Calculated properties

CaPb₂Te₃ (space group Immm), under uniaxial strain of +1% in the [010] direction by r²SCAN -> atomic volume 34.6 Å³ per atom